* Ca4Pd4ZnAg (C2/m, No. 12): r²SCAN+SOC (remark: doubtful: it includes the strain energy of another functional's geometry) formation enthalpy -0.66 eV atom⁻¹